Relaxed structures from a DFT study of C on Si's site next to Zn on Si's site in Si (Fd-3m)

They can include metastable forms and reference structures, such as a clean host or a free molecule. Learned potentials proposed many of the starting structures, and made any amorphous part.

A periodic cell (CSi254Zn), relaxed in r2SCAN:
256
Lattice="-10.8885 10.8885 10.8885 10.8885 -10.8885 10.8885 10.8885 10.8885 -10.8885" pbc="T T T"
Si 9.511 9.523 -9.508
Si 10.978 8.255 -8.163
Si 9.583 6.864 -6.817
Si 9.513 12.228 -6.804
Si 10.898 5.46 -5.454
Si 8.18 8.173 -5.451
Si 5.451 5.447 -5.443
Si 8.15 13.604 -5.439
Si 4.094 4.083 -4.077
Si 9.538 4.094 -4.094
Si 6.818 6.81 -4.088
Si 12.26 6.839 -4.118
Si 4.077 9.523 -4.076
Si 9.583 9.538 -4.143
Si 6.797 12.245 -4.078
Si 4.077 14.995 -4.058
Si 8.2 10.887 -2.755
Si 2.724 5.428 -2.705
Si 8.18 5.45 -2.728
Si 13.607 5.464 -2.742
Si 5.451 8.166 -2.725
Si 10.898 8.176 -2.739
Si 2.718 10.887 -2.716
Si 5.44 13.616 -2.714
Si 2.723 16.374 -2.678
Si 9.528 1.362 -1.363
Si 6.825 4.091 -1.368
Si 12.248 4.096 -1.374
Si 17.67 4.092 -1.369
Si 4.094 6.8 -1.361
Si 9.538 6.816 -1.372
Si 1.361 9.522 -1.355
Si 6.828 9.529 -1.381
Si 4.082 12.248 -1.357
Si 1.359 14.978 -1.356
Si 4.11 1.403 -1.343
Si 1.395 4.047 -1.324
Si 8.169 2.721 0.001
Si 13.603 2.729 -0.007
Si 19.015 2.731 -0.01
Si 0.008 5.43 -0.009
Si 10.888 5.45 -0.003
Si 16.317 5.449 0
Si 5.471 5.453 -0.002
Si 2.728 8.159 0
Si 8.18 8.173 -0.005
Si 5.457 10.885 -0.01
Si 2.723 13.615 0.002
Si 0.003 16.34 0.006
Si 5.362 0.011 0.091
Si -0.061 0.068 0.109
Si 2.713 2.666 0.062
Si 4.114 4.069 1.319
Si 9.527 -1.362 1.364
Si 6.807 1.361 1.361
Si 12.247 1.363 1.359
Si 17.68 1.357 1.365
Si 9.528 4.085 1.36
Si 14.962 4.086 1.364
Si 1.364 6.792 1.357
Si 6.823 6.812 1.357
Si 12.246 6.809 1.362
Si -1.362 9.524 1.363
Si 4.091 9.524 1.357
Si 9.533 9.533 1.36
Si 1.36 12.249 1.357
Si 6.805 12.25 1.36
Si 4.082 14.979 1.364
Si 1.36 17.709 1.365
Si 3.929 -1.184 1.621
Zn 1.719 1.123 1.595
Si 5.413 -2.678 2.735
Si 8.163 -0.004 2.726
Si 13.605 -0.001 2.723
Si 19.021 -0.015 2.735
Si -0.061 2.62 2.655
Si 5.363 2.632 2.711
Si 10.886 2.727 2.729
Si 16.318 2.721 2.725
Si 2.729 5.406 2.689
Si 8.138 5.414 2.726
Si 13.604 5.451 2.729
Si 0.003 8.159 2.717
Si 5.445 8.156 2.719
Si 10.879 8.16 2.727
Si -2.723 10.888 2.724
Si 2.722 10.885 2.72
Si 8.166 10.887 2.723
Si 0.003 13.614 2.717
Si 5.444 13.612 2.721
Si 2.728 16.347 2.724
Si -2.689 16.366 2.724
C 2.841 -0.121 2.843
Si 1.615 -1.187 3.908
Si 3.929 1.102 3.905
Si 1.371 3.989 3.999
Si 4.097 -4.08 4.093
Si 9.533 -4.089 4.088
Si 6.819 -1.375 4.097
Si 12.248 -1.365 4.087
Si 17.672 -1.371 4.093
Si 9.527 1.358 4.084
Si 14.961 1.365 4.093
Si 6.754 4.023 4.068
Si 12.247 4.096 4.099
Si 17.688 4.078 4.084
Si -1.357 6.789 4.072
Si 4.077 6.782 4.069
Si 9.511 6.791 4.088
Si -4.084 9.525 4.088
Si 1.356 9.523 4.084
Si 6.805 9.524 4.086
Si 12.245 9.526 4.088
Si 4.082 12.25 4.082
Si 9.526 12.247 4.087
Si -1.356 12.25 4.078
Si -4.061 14.991 4.082
Si 1.364 14.979 4.075
Si 2.727 2.61 5.345
Si 5.448 -5.449 5.447
Si 2.732 -2.677 5.399
Si 0.09 -0.005 5.355
Si 5.413 -0.013 5.4
Si 10.889 0 5.447
Si 8.156 2.717 5.439
Si 0.001 5.39 5.394
Si 5.437 5.421 5.43
Si -2.724 8.158 5.447
Si 2.72 8.151 5.432
Si 5.443 10.885 5.446
Si -2.709 13.616 5.438
Si 2.717 13.612 5.438
Si 10.891 -5.45 5.451
Si 8.179 -2.73 5.452
Si 13.606 -2.729 5.451
Si 16.319 -0.002 5.452
Si 13.607 2.736 5.462
Si -5.449 5.449 5.454
Si 10.883 5.462 5.468
Si 8.165 8.164 5.453
Si -5.444 10.891 5.456
Si -0.01 10.884 5.451
Si 4.071 4.019 6.738
Si 9.53 -6.81 6.815
Si 6.809 -4.087 6.809
Si 12.254 -4.095 6.817
Si 4.097 -1.371 6.801
Si 9.533 -1.365 6.811
Si 1.36 1.357 6.79
Si 6.78 1.35 6.774
Si 12.247 1.362 6.811
Si -1.36 4.071 6.794
Si 9.52 4.083 6.806
Si -4.089 6.811 6.816
Si 1.361 6.769 6.773
Si 6.799 6.794 6.8
Si 12.249 6.838 6.842
Si -6.812 9.542 6.83
Si -1.378 9.523 6.82
Si 4.079 9.519 6.8
Si 9.531 9.538 6.822
Si 1.358 12.249 6.801
Si -4.067 12.254 6.8
Si 6.804 12.253 6.812
Si 4.076 14.974 6.8
Si 5.439 2.713 8.147
Si 2.723 5.4 8.125
Si -0.005 8.143 8.148
Si 10.896 -8.159 8.183
Si 8.165 -5.447 8.169
Si 5.448 -2.725 8.17
Si 10.891 -2.728 8.172
Si 2.728 -0.003 8.151
Si 8.152 -0.002 8.15
Si 0.003 2.715 8.159
Si 10.885 2.725 8.168
Si -2.723 5.442 8.162
Si 8.166 5.448 8.168
Si -5.451 8.18 8.189
Si 5.439 8.157 8.161
Si 10.889 8.216 8.221
Si -8.161 10.922 8.207
Si -2.75 10.885 8.197
Si 2.716 10.882 8.16
Si 8.164 10.892 8.182
Si -5.42 13.613 8.161
Si -0.001 13.614 8.161
Si 5.429 13.611 8.162
Si 4.076 -4.078 9.525
Si 9.529 -4.091 9.532
Si 1.364 -1.353 9.519
Si 6.807 -1.363 9.528
Si -1.361 1.364 9.522
Si 4.082 1.358 9.52
Si 9.517 1.36 9.519
Si -4.089 4.093 9.531
Si 1.359 4.078 9.521
Si 6.799 4.079 9.518
Si -1.368 6.805 9.527
Si 4.077 6.779 9.504
Si 9.528 6.815 9.539
Si 1.358 9.512 9.515
Si 6.8 9.526 9.532
Si 4.074 12.247 9.525
Si 9.532 -9.506 9.555
Si -6.818 6.872 9.592
Si -4.135 9.543 9.588
Si -9.519 9.611 9.623
Si 2.717 -2.716 10.887
Si 8.168 -2.725 10.889
Si 0.003 0.005 10.885
Si 5.444 0.001 10.887
Si 10.882 -0.002 10.885
Si -2.725 2.725 10.887
Si 2.722 2.719 10.885
Si 8.163 2.723 10.885
Si -0.003 5.442 10.885
Si 5.439 5.435 10.883
Si -5.449 5.463 10.898
Si 2.718 8.148 10.874
Si -2.732 8.171 10.893
Si 8.148 8.159 10.895
Si -0.002 10.882 10.883
Si 5.43 10.885 10.889
Si -8.162 8.266 11.001
Si 9.531 -6.832 12.226
Si 6.804 -4.089 12.246
Si 4.082 -1.36 12.249
Si 6.805 1.362 12.249
Si 9.527 4.088 12.246
Si 1.359 6.799 12.249
Si 4.073 9.517 12.245
Si 1.36 1.365 12.25
Si -1.371 4.091 12.251
Si 4.081 4.079 12.251
Si -4.108 6.836 12.26
Si 6.795 6.798 12.254
Si 8.163 -5.459 13.607
Si 5.443 -2.723 13.614
Si 2.722 0.002 13.615
Si -0.006 2.726 13.612
Si 5.456 2.732 13.614
Si 2.718 5.438 13.612
Si -2.737 5.46 13.613
Si 0 8.163 13.611
Si 5.43 8.158 13.612
Si 4.079 -4.078 14.981
Si 4.09 1.365 14.976
Si -4.082 4.082 14.974
Si 1.361 4.076 14.978
Si 4.077 6.798 14.976
Si 2.72 -2.709 16.349
Si 0.003 0.005 16.341
Si -2.72 2.722 16.337
Si 2.728 2.722 16.341
Si 1.364 1.365 17.708

A periodic cell (CSi254Zn), relaxed in HSE06:
256
Lattice="-10.8781 10.8781 10.8781 10.8781 -10.8781 10.8781 10.8781 10.8781 -10.8781" pbc="T T T"
Si 10.779 10.968 -10.758
Si 9.493 9.512 -9.484
Si 10.975 8.25 -8.15
Si 9.576 6.86 -6.81
Si 9.493 12.203 -6.793
Si 5.447 5.442 -5.439
Si 10.889 5.456 -5.45
Si 8.172 8.166 -5.446
Si 8.142 13.591 -5.435
Si 4.093 4.079 -4.074
Si 9.531 4.091 -4.091
Si 6.812 6.804 -4.084
Si 12.249 6.832 -4.113
Si 4.072 9.514 -4.071
Si 9.576 9.53 -4.14
Si 6.789 12.234 -4.073
Si 4.073 14.984 -4.052
Si 8.193 10.877 -2.754
Si 2.725 5.425 -2.705
Si 8.175 5.446 -2.726
Si 13.594 5.459 -2.739
Si 5.447 8.159 -2.722
Si 10.889 8.169 -2.736
Si 2.716 10.878 -2.712
Si 5.434 13.605 -2.711
Si 2.721 16.363 -2.672
Si 6.823 4.087 -1.367
Si 12.236 4.092 -1.372
Si 17.643 4.094 -1.374
Si 4.093 6.794 -1.359
Si 9.531 6.811 -1.371
Si 1.361 9.513 -1.352
Si 6.823 9.521 -1.38
Si 4.079 12.238 -1.355
Si 1.359 14.966 -1.354
Si 4.118 1.403 -1.347
Si 1.394 4.048 -1.328
Si 2.732 2.678 0.044
Si 8.165 2.719 0.001
Si 13.59 2.726 -0.006
Si 18.981 2.734 -0.015
Si 10.879 5.446 -0.003
Si 16.298 5.446 0.001
Si 5.474 5.45 -0.003
Si 2.728 8.15 0.001
Si 8.175 8.167 -0.005
Si 5.453 10.875 -0.01
Si 2.721 13.602 0.003
Si 0.004 16.326 0.007
Si 5.362 0.01 0.092
Si 4.119 4.068 1.317
Si 9.52 -1.361 1.361
Si 6.804 1.36 1.36
Si 12.235 1.363 1.357
Si 17.656 1.357 1.363
Si 9.521 4.082 1.36
Si 14.945 4.083 1.363
Si 1.363 6.785 1.356
Si 6.82 6.807 1.357
Si 12.235 6.804 1.362
Si -1.36 9.514 1.363
Si 4.089 9.514 1.356
Si 9.526 9.525 1.36
Si 1.36 12.237 1.356
Si 6.8 12.238 1.359
Si 4.08 14.966 1.362
Si 1.36 17.693 1.364
Si 3.941 -1.19 1.627
Zn 1.786 1.115 1.603
Si -0.1 2.604 2.631
Si 5.42 -2.682 2.737
Si 8.159 -0.003 2.723
Si 13.592 0 2.72
Si 18.989 -0.018 2.737
Si 5.362 2.628 2.71
Si 10.878 2.727 2.728
Si 16.3 2.72 2.724
Si 2.73 5.396 2.68
Si 8.133 5.409 2.725
Si 13.591 5.447 2.728
Si 0.005 8.15 2.714
Si 5.441 8.146 2.718
Si 10.869 8.153 2.726
Si -2.72 10.877 2.722
Si 2.721 10.873 2.716
Si 8.158 10.876 2.721
Si 0.004 13.601 2.713
Si 5.439 13.599 2.718
Si 2.727 16.333 2.722
Si -2.685 16.352 2.721
C 2.866 -0.136 2.856
Si 1.627 -1.189 3.908
Si 3.941 1.093 3.91
Si 1.372 3.962 3.971
Si 4.097 -4.078 4.09
Si 6.82 -1.375 4.095
Si 12.237 -1.363 4.082
Si 17.647 -1.374 4.093
Si 9.52 1.359 4.081
Si 14.945 1.365 4.09
Si 6.749 4.019 4.064
Si 12.234 4.096 4.099
Si 17.669 4.074 4.08
Si -1.355 6.78 4.066
Si 4.072 6.772 4.064
Si 9.503 6.786 4.086
Si -4.08 9.515 4.085
Si 1.356 9.512 4.08
Si 6.799 9.513 4.083
Si 12.234 9.518 4.086
Si -1.353 12.238 4.073
Si 4.079 12.238 4.077
Si 9.518 12.235 4.084
Si -4.055 14.978 4.077
Si 1.363 14.966 4.07
Si 0.097 -0.008 5.348
Si 2.728 2.599 5.334
Si 10.883 -5.445 5.445
Si 2.735 -2.678 5.398
Si 8.176 -2.729 5.449
Si 13.594 -2.725 5.445
Si 5.42 -0.017 5.402
Si 10.88 0.001 5.443
Si 16.3 0 5.449
Si 8.153 2.717 5.435
Si -5.443 5.445 5.449
Si 0.003 5.369 5.373
Si 5.434 5.416 5.425
Si -2.719 8.147 5.44
Si 2.719 8.14 5.425
Si -0.009 10.872 5.445
Si 5.437 10.874 5.44
Si -2.704 13.602 5.431
Si 2.714 13.598 5.431
Si 13.594 2.737 5.459
Si 10.876 5.465 5.47
Si 8.16 8.158 5.451
Si -5.438 10.88 5.452
Si 4.066 4.013 6.726
Si 9.52 -6.801 6.806
Si 6.803 -4.082 6.802
Si 12.244 -4.09 6.81
Si 4.097 -1.37 6.797
Si 9.526 -1.363 6.806
Si 1.36 1.356 6.783
Si 6.78 1.351 6.771
Si 12.236 1.362 6.806
Si -1.357 4.065 6.785
Si 9.513 4.082 6.801
Si -4.085 6.805 6.81
Si 1.359 6.752 6.756
Si 6.793 6.788 6.793
Si 12.237 6.842 6.846
Si -6.807 9.534 6.827
Si -1.376 9.512 6.812
Si 4.075 9.508 6.793
Si 9.523 9.531 6.818
Si -4.059 12.241 6.791
Si 1.357 12.236 6.794
Si 6.795 12.242 6.804
Si 4.07 14.959 6.792
Si 2.727 -0.002 8.143
Si 8.147 -0.001 8.145
Si 0.004 2.713 8.15
Si 5.435 2.711 8.138
Si 2.721 5.392 8.113
Si -0.003 8.128 8.133
Si -5.406 13.601 8.149
Si 10.888 -8.146 8.171
Si 8.156 -5.441 8.161
Si 5.445 -2.723 8.165
Si 10.883 -2.725 8.165
Si 10.876 2.725 8.162
Si -2.718 5.436 8.151
Si 8.16 5.447 8.162
Si 5.435 8.149 8.153
Si -5.444 8.173 8.182
Si 10.881 8.225 8.23
Si -8.149 10.918 8.203
Si -2.745 10.873 8.189
Si 2.713 10.87 8.151
Si 8.153 10.882 8.172
Si 0.001 13.601 8.152
Si 5.42 13.597 8.152
Si 9.506 -9.479 9.536
Si 4.07 -4.072 9.517
Si 9.52 -4.086 9.521
Si 1.363 -1.35 9.51
Si 6.802 -1.361 9.521
Si -1.359 1.363 9.513
Si 4.08 1.358 9.51
Si 9.51 1.36 9.512
Si -4.084 4.091 9.521
Si 1.359 4.074 9.51
Si 6.794 4.077 9.507
Si -1.365 6.797 9.516
Si 4.073 6.771 9.492
Si 9.521 6.813 9.533
Si 1.356 9.499 9.502
Si 6.791 9.518 9.524
Si -1.357 12.238 9.516
Si 4.067 12.234 9.515
Si -6.812 6.872 9.585
Si -4.129 9.534 9.579
Si -9.507 9.627 9.637
Si 10.889 -5.451 10.865
Si 2.714 -2.711 10.878
Si 8.161 -2.723 10.88
Si 0.004 0.007 10.875
Si 5.439 0.002 10.877
Si 10.873 -0.001 10.876
Si -2.723 2.724 10.876
Si 2.721 2.717 10.874
Si 8.155 2.722 10.874
Si -0.002 5.436 10.873
Si 5.434 5.431 10.871
Si -5.443 5.46 10.887
Si 2.715 8.139 10.861
Si -2.726 8.163 10.881
Si 8.141 8.154 10.885
Si 0 10.87 10.871
Si 5.422 10.874 10.878
Si -8.15 8.264 10.999
Si 9.505 -6.815 12.198
Si 6.795 -4.084 12.234
Si 4.079 -1.357 12.238
Si 1.36 1.364 12.239
Si 6.8 1.361 12.238
Si -1.368 4.086 12.238
Si 4.079 4.075 12.238
Si 9.519 4.085 12.234
Si -4.098 6.827 12.247
Si 1.358 6.792 12.236
Si 6.789 6.793 12.242
Si 4.067 9.508 12.233
Si 8.152 -5.452 13.594
Si 5.437 -2.72 13.603
Si 2.72 0.003 13.603
Si -0.005 2.722 13.6
Si 5.452 2.73 13.601
Si 2.716 5.431 13.599
Si -2.731 5.453 13.599
Si 5.422 8.149 13.598
Si 0.002 8.155 13.597
Si 4.075 -4.073 14.969
Si 4.088 1.364 14.962
Si -4.076 4.077 14.959
Si 1.361 4.071 14.963
Si -1.352 6.792 14.961
Si 4.072 6.79 14.962
Si 2.719 -2.705 16.337
Si 0.004 0.005 16.327
Si -2.717 2.718 16.321
Si 2.727 2.719 16.326
Si -5.433 5.433 16.321
Si 1.363 1.364 17.692

A periodic cell (CSi254Zn, net moment 2 μB), relaxed in HSE06:
256
Lattice="-10.8781 10.8781 10.8781 10.8781 -10.8781 10.8781 10.8781 10.8781 -10.8781" pbc="T T T"
Si 9.545 9.532 -9.512
Si 10.98 8.247 -8.155
Si 8.167 10.88 -8.16
Si 9.579 6.858 -6.81
Si 6.805 9.52 -6.8
Si 5.445 5.441 -5.436
Si 10.885 5.453 -5.445
Si 8.177 8.167 -5.447
Si 5.443 10.878 -5.439
Si 4.08 4.076 -4.074
Si 9.522 4.088 -4.084
Si 14.956 4.076 -4.078
Si 6.81 6.804 -4.084
Si 12.247 6.826 -4.106
Si 4.082 9.517 -4.078
Si 9.579 9.53 -4.139
Si 6.806 12.237 -4.082
Si 4.078 14.978 -4.057
Si 8.195 10.875 -2.754
Si 5.433 2.717 -2.707
Si 10.876 2.722 -2.721
Si 16.314 2.717 -2.719
Si 2.719 5.434 -2.714
Si 8.159 5.44 -2.72
Si 13.597 5.454 -2.735
Si 5.445 8.156 -2.721
Si 10.885 8.164 -2.733
Si 2.721 10.879 -2.719
Si 5.444 13.602 -2.718
Si 2.722 16.352 -2.682
Si 9.514 1.361 -1.358
Si 14.956 1.357 -1.358
Si 6.798 4.077 -1.357
Si 12.237 4.089 -1.369
Si 17.671 4.081 -1.362
Si 4.08 6.794 -1.356
Si 9.522 6.803 -1.368
Si 14.956 6.798 -1.357
Si 1.362 9.519 -1.358
Si 6.82 9.519 -1.38
Si 4.083 12.239 -1.36
Si 1.358 14.961 -1.358
Si 4.065 1.354 -1.332
Si 0.003 0.027 0.003
Si 10.875 -0.001 0
Si 16.317 -0.003 0.002
Si 2.691 2.716 0.004
Si 8.155 2.716 0.004
Si 13.596 2.724 -0.005
Si 19.026 2.723 -0.004
Si 5.433 5.427 0.003
Si 10.876 5.441 -0.002
Si 16.314 5.438 0.003
Si 2.722 8.158 0.002
Si 8.159 8.153 -0.004
Si 5.452 10.876 -0.012
Si 2.72 13.6 0
Si 0.003 16.32 0.004
Si 5.35 -0.004 0.103
Si 9.513 -1.357 1.363
Si 6.79 1.358 1.361
Si 12.237 1.362 1.358
Si 17.678 1.358 1.362
Si 4.065 4.052 1.366
Si 9.514 4.078 1.359
Si 14.956 4.078 1.363
Si 1.361 6.797 1.362
Si 6.795 6.791 1.361
Si 12.236 6.798 1.36
Si -1.359 9.519 1.363
Si 4.086 9.519 1.356
Si 9.517 9.514 1.359
Si 1.357 12.238 1.358
Si 6.799 12.238 1.358
Si -1.359 14.961 1.359
Si 4.076 14.962 1.363
Si 1.36 17.685 1.361
Si 3.918 -1.199 1.625
Zn 1.654 1.064 1.655
Si 5.404 -2.686 2.736
Si 10.878 -2.718 2.718
Si 16.321 -2.72 2.72
Si 8.149 -0.005 2.724
Si 13.599 0.001 2.719
Si 5.35 2.617 2.724
Si 0.003 2.716 2.692
Si 10.875 2.719 2.721
Si 16.317 2.718 2.723
Si -2.715 5.434 2.72
Si 2.717 5.43 2.718
Si 8.123 5.402 2.723
Si 13.596 5.439 2.722
Si 10.866 8.145 2.722
Si 0.001 8.158 2.723
Si 5.439 8.155 2.72
Si -2.72 10.879 2.722
Si 2.718 10.877 2.719
Si 8.158 10.876 2.719
Si -0.001 13.6 2.721
Si 5.437 13.597 2.718
Si 2.724 16.327 2.724
Si -2.683 16.352 2.723
C 2.853 -0.134 2.854
Si 1.624 -1.199 3.919
Si 3.918 1.095 3.919
Si 4.093 -4.085 4.094
Si 14.96 -4.081 4.081
Si 6.804 -1.374 4.094
Si 12.237 -1.36 4.079
Si -1.333 1.354 4.066
Si 9.513 1.357 4.077
Si 14.956 1.364 4.087
Si 6.739 4.018 4.068
Si -4.075 4.076 4.081
Si 1.365 4.052 4.066
Si 12.237 4.08 4.084
Si -1.357 6.794 4.081
Si 4.077 6.792 4.078
Si 9.497 6.777 4.079
Si -4.079 9.517 4.082
Si 1.355 9.519 4.087
Si 6.8 9.516 4.081
Si 12.233 9.511 4.079
Si -1.361 12.239 4.084
Si 4.079 12.238 4.079
Si -4.058 14.978 4.079
Si 1.362 14.962 4.077
Si 6.799 14.955 4.078
Si 2.736 -2.685 5.405
Si 8.168 -2.726 5.446
Si 13.599 -2.721 5.44
Si 0.102 -0.004 5.351
Si 5.404 -0.017 5.405
Si 10.878 0.002 5.438
Si 2.723 2.617 5.351
Si -2.708 2.717 5.434
Si 8.144 2.712 5.434
Si -5.437 5.441 5.446
Si 0.002 5.427 5.434
Si 5.43 5.42 5.431
Si 10.873 5.438 5.444
Si -2.722 8.156 5.446
Si 2.719 8.155 5.439
Si 8.156 8.152 5.442
Si -5.44 10.878 5.443
Si 5.44 10.876 5.44
Si -2.719 13.602 5.445
Si 2.717 13.597 5.438
Si 8.159 13.595 5.436
Si 5.445 16.307 5.446
Si 13.599 2.731 5.453
Si -0.012 10.876 5.453
Si 4.067 4.018 6.739
Si 6.802 -4.083 6.803
Si 12.237 -4.082 6.802
Si 4.093 -1.374 6.805
Si 9.521 -1.358 6.8
Si 6.771 1.35 6.772
Si 1.36 1.358 6.791
Si 12.238 1.361 6.8
Si -1.358 4.077 6.799
Si 9.509 4.075 6.795
Si -4.085 6.804 6.811
Si 1.36 6.791 6.796
Si 6.793 6.787 6.794
Si 12.238 6.802 6.807
Si -6.801 9.52 6.806
Si -1.381 9.519 6.821
Si 4.08 9.516 6.8
Si 9.521 9.517 6.804
Si -4.083 12.237 6.807
Si 1.357 12.238 6.8
Si 6.801 12.239 6.802
Si 2.724 -0.005 8.149
Si 8.143 0 8.144
Si 5.433 2.712 8.145
Si 2.722 5.402 8.124
Si 8.159 -5.44 8.16
Si 5.445 -2.726 8.169
Si 10.88 -2.716 8.16
Si 0.003 2.716 8.156
Si 10.875 2.721 8.157
Si -2.721 5.44 8.16
Si 8.157 5.438 8.158
Si -5.448 8.167 8.178
Si -0.005 8.153 8.16
Si 5.441 8.152 8.157
Si 10.88 8.164 8.171
Si -8.161 10.88 8.168
Si -2.755 10.875 8.196
Si 2.718 10.876 8.159
Si 8.163 10.878 8.164
Si 9.526 -9.504 9.527
Si 12.222 -6.807 9.527
Si 9.516 -4.073 9.516
Si 1.362 -1.358 9.514
Si 6.799 -1.358 9.521
Si -1.359 1.361 9.515
Si 4.076 1.357 9.514
Si 9.508 1.36 9.509
Si -4.084 4.088 9.523
Si 1.358 4.078 9.515
Si 6.794 4.075 9.51
Si -1.369 6.803 9.523
Si 4.078 6.777 9.498
Si 9.521 6.799 9.521
Si -9.513 9.532 9.546
Si 1.358 9.514 9.518
Si 6.803 9.517 9.522
Si -6.811 6.858 9.58
Si -4.139 9.53 9.58
Si 10.874 -5.429 10.875
Si 2.717 -2.718 10.879
Si 8.159 -2.716 10.881
Si 0 -0.001 10.876
Si 5.437 0.002 10.879
Si 10.873 0.001 10.874
Si -2.722 2.722 10.877
Si 2.72 2.719 10.876
Si 8.156 2.721 10.876
Si -0.003 5.441 10.877
Si 5.444 5.438 10.874
Si -5.445 5.453 10.886
Si 2.721 8.145 10.867
Si -2.734 8.164 10.886
Si 8.17 8.164 10.881
Si -8.155 8.247 10.981
Si 9.526 -6.807 12.223
Si 6.801 -4.082 12.238
Si 4.079 -1.36 12.238
Si 1.357 1.362 12.238
Si 6.799 1.361 12.238
Si -1.37 4.089 12.238
Si 4.083 4.08 12.237
Si -4.107 6.826 12.248
Si 1.359 6.798 12.237
Si 6.806 6.802 12.239
Si 4.078 9.511 12.234
Si 5.44 -2.721 13.6
Si 2.718 0.001 13.599
Si -0.005 2.724 13.597
Si 5.452 2.731 13.6
Si 2.721 5.439 13.597
Si -2.735 5.454 13.598
Si 4.08 -4.081 14.961
Si -1.359 1.357 14.957
Si 4.086 1.364 14.957
Si 1.362 4.078 14.957
Si -1.358 6.798 14.956
Si 2.719 -2.72 16.321
Si 0.001 -0.003 16.318
Si 2.722 2.718 16.318
Si 0.002 5.438 16.314
Si 1.361 1.358 17.679
Si -1.363 4.082 17.671
Si -0.004 2.723 19.027
